Simulation summary

HSE06 hybrid DFT gives the (11-20) face of O3-NaTiS$_{2}$ (space group R-3m, #166) (13.9 Å thick film) (remark: doubtful: it includes the strain energy of another functional's geometry) a surface formation energy of 0.34 J/m².
r2SCAN+SOC predicts that the (110) face of MoPAs (space group C2/m, #12) (11.8 Å thick film) (remark: doubtful: it includes the strain energy of another functional's geometry) has a surface formation energy of 1.29 J/m².
MACE-MPA-0 (machine-learned potential) predicts that the (11-20) surface of CaCu2S2 (space group P-3m1) (3.8 Å film) has a surface formation energy of 0.45 J/m².
DFT (PBEsol) predicts that the (11-20) surface of SrZn3 (space group R-3m) (6.5 Å film) has a surface formation energy of 0.87 J/m².
r2SCAN+rVV10 predicts that the (010) face of SrHOI (space group Pnma, #62) (10.5 Å thick film) (remark: doubtful: it includes the strain energy of another functional's geometry) has a surface formation energy of 0.59 J/m².
r2SCAN meta-GGA predicts that the (010) face of TaNbMnB$_{4}$ (space group Imm2, #44) (6.4 Å thick film) (remark: doubtful) has a surface formation energy of 3.48 J/m².
HSE06 hybrid DFT predicts that the (100) face of V$_{3}$C (space group Pnma, #62) (8.2 Å thick film) (remark: doubtful: it includes the strain energy of another functional's geometry) has a surface formation energy of 3.47 J/m².
vdW-DF-cx gives the (11-20) face of Zr$_{2}$ZnN (space group R-3m, #166) (9.8 Å thick film) (remark: doubtful: it includes the strain energy of another functional's geometry) a surface formation energy of 2.30 J/m².
mBEEF predicts that the (10-10) surface of Sc2S (space group P63/mmc) (14.8 Å film) (remark: doubtful: it includes the strain energy of another functional's geometry) has a surface formation energy of 1.25 J/m².
DFT-LDA predicts that the (111) face of CaTl$_{3}$ (space group Pm-3m, #221) (22.0 Å thick film) (remark: doubtful: it includes the strain energy of another functional's geometry) has a surface formation energy of 0.55 J/m².
PET-OMat-S (machine-learned potential) gives the (11-20) face of CsPbBiCl$_{6}$ (space group P312, #149) (11.0 Å thick film) a surface formation energy of 0.16 J/m².
DFT (PBEsol) gives the (100) surface of MoCr3Rh4 (space group I4/mmm) (5.6 Å film) (remark: not the ground state; doubtful) a surface formation energy of 2.98 J/m².
r2SCAN meta-GGA gives the (110) face of RuIr$_{3}$ (space group P4/mmm, #123) (7.6 Å thick film) a surface formation energy of 3.26 J/m².
DFT (PBEsol) predicts that the (001) face of NaGaAs (space group C2/m, #12) (7.1 Å thick film) has a surface formation energy of 0.23 J/m².
DFT (PBEsol) predicts that the (100) surface of Ag3Zn4Al4 (space group P-1) (4.7 Å film) has a surface formation energy of 1.06 J/m².
r2SCAN meta-GGA predicts that the (110) face of MgAu$_{2}$Sn (space group Fm-3m, #225) (7.1 Å thick film) has a surface formation energy of 0.53 J/m².
HSE06 hybrid DFT predicts that the (010) face of Ba$_{2}$AgCu (space group P2$_{1}$/m, #11) (6.9 Å thick film) (remark: doubtful: it includes the strain energy of another functional's geometry) has a surface formation energy of 0.42 J/m².
HSE06 hybrid DFT gives the (001) face of Pt$_{2}$Pd$_{8}$Sn (space group C2/m, #12) (11.9 Å thick film) (remark: doubtful: it includes the strain energy of another functional's geometry) a surface formation energy of 1.86 J/m².
r2SCAN meta-GGA predicts that the (11-20) face of Zr$_{2}$TaMoC$_{4}$ (space group R3m, #160) (4.8 Å thick film) has a surface formation energy of 3.22 J/m².
HSE06 hybrid DFT gives the (100) face of ordered In$_{0.8}$Al$_{0.2}$Sb (space group I-4m2, #119) (9.1 Å thick film) a surface formation energy of 0.44 J/m².
MACE-MPA-0 (machine-learned potential) predicts that the (10-11) face of Au$_{6}$Cu$_{7}$ (space group R-3m, #166) (4.2 Å thick film) has a surface formation energy of 0.97 J/m².
vdW-DF3-opt1 gives the (100) surface of MgZn2Se3 (space group I-4m2) (6.1 Å film) (remark: doubtful: it includes the strain energy of another functional's geometry) a surface formation energy of 0.56 J/m².
DFT (PBEsol) gives the (010) surface of CrFe2Rh3 (space group Cmmm) (5.6 Å film) (remark: doubtful) a surface formation energy of 2.81 J/m².
HSE12 predicts that the (100) face of Pd$_{8}$InAl$_{2}$ (space group C2/m, #12) (19.3 Å thick film) (remark: doubtful: it includes the strain energy of another functional's geometry) has a surface formation energy of 1.61 J/m².
DFT-LDA predicts that the (11-20) face of CaNiSi$_{2}$ (space group P6$_{3}$/mmc, #194) (7.7 Å thick film) (remark: doubtful: it includes the strain energy of another functional's geometry) has a surface formation energy of 1.36 J/m².
HSEsol gives the (001) surface of UTcC2 (space group Pnma) (16.4 Å film) (remark: doubtful: it includes the strain energy of another functional's geometry) a surface formation energy of 3.10 J/m².
SCAN+rVV10 gives the (110) face of TiRhAs (space group F-43m, #216) (6.2 Å thick film) (remark: doubtful: it includes the strain energy of another functional's geometry) a surface formation energy of 2.12 J/m².
HSE12+SOC gives the (11-20) face of Ni$_{2}$AuSn$_{2}$ (space group P3m1, #156) (4.3 Å thick film) (remark: doubtful: it includes the strain energy of another functional's geometry) a surface formation energy of 1.11 J/m².
MS-PBEl gives the (010) face of Mg$_{2}$Pd$_{3}$Zn$_{4}$ (space group C2/m, #12) (7.8 Å thick film) (remark: doubtful: it includes the strain energy of another functional's geometry) a surface formation energy of 1.26 J/m².
PET-OMAD-S (machine-learned potential) gives the (110) face of WSnS$_{3}$Te (space group Imm2, #44) (10.5 Å thick film) a surface formation energy of 0.34 J/m².
r2SCAN meta-GGA gives the (11-20) face of RbBiF$_{6}$ (space group R-3, #148) (3.9 Å thick film) a surface formation energy of 0.13 J/m².
WC gives the (010) face of Y$_{2}$PdAuAl$_{4}$ (space group Amm2, #38) (8.7 Å thick film) (remark: doubtful: it includes the strain energy of another functional's geometry) a surface formation energy of 1.64 J/m².